First-principles data

CdHg4Se2Te3 in I-4m2 by DFT (r2SCAN) => formation energy -0.28 eV per atom
IrCo2Mo2Si4 in Cm, #8 by DFT (r2SCAN) => formation energy -0.32 eV per atom
Sc3Y3C2 in C2, #5 by hybrid DFT (HSE06) => formation energy -0.30 eV per atom
Sn6Cu3Co in P3m1, #156 by DFT-PBEsol => formation energy -0.05 eV per atom
Pd9NiSn2 in P4/mmm by PET-OMat-S (machine-learned potential) (remark: not the ground state) => formation energy -0.32 eV per atom
GaAu5CaGe in Imm2, #44 by r2SCAN-L (remark: doubtful: it includes the strain energy of another functional's geometry) => formation energy -0.28 eV per atom
GaGeSe in R-3m, #166 by PET-OMat-S+D3(BJ) (machine-learned potential) => formation energy -0.36 eV per atom
V5Pd7 in C2/m by DFT (r2SCAN) => formation energy -0.21 eV per atom
PtIrW2 in P4/mmm, #123 by r2SCAN+rVV10+SOC => formation energy -0.23 eV per atom
Au4Mn3 in I4/mmm, #139 by PET-OMat-S (machine-learned potential) (remark: not the ground state) => formation energy -0.05 eV per atom
CrPbO4 in I4_1/a, #88 by WC (remark: doubtful: it includes the strain energy of another functional's geometry) => formation energy -1.71 eV per atom [measured: CrPbO4 (P21/c): formation enthalpy = -930.9 kJ/mol (298.15 K)]
Pt2Te2Se3S5 in P1, #1 by r2SCAN+rVV10 => formation energy -0.18 eV per atom